Computed values

Formula & Symmetry & System & Theory & Distance from H to its nearest atom (at the core, charge -1) [Å] & Löwdin charge of H (at the core, charge -1) [e] & Distance of its best site from the core's centre (charge -1) [Å] & Excess Voronoi volume of its best site in the clean core (charge -1) [%] \\
\hline
Ge & Fd$\bar{3}$m & H_i at the 90° Shockley partial, Burgers vector 1/6⟨112⟩, line along ⟨110⟩, glide plane (111), core structure: glide set, with the single-period reconstruction, one defect per 16.1 Å of line & DFT (r2SCAN) & 1.54 & -0.04 & 0.4 & -0.2 \\